- HgZnSTe in R3m: DFT-r2SCAN average volume per atom 27 Å³ per atom
- wurtzite ZnS in P63mc: DFT-PBEsol unit-cell parameter a 3.778 angstrom, unit-cell edge length c 6.202 angstrom, crystal density 4.221 g/cm³, mean nearest-neighbour (NN) spacing 2.317 angstrom, shortest bond length from Zn to its first coordination sphere 2.317 angstrom, maximum first-shell Zn–neighbour separation r_max 2.320 angstrom; vs expt.: a = 3.819, c = 6.246 Å (2H), density 4.09 g/cm³ (wurtzite 2H, X-ray density)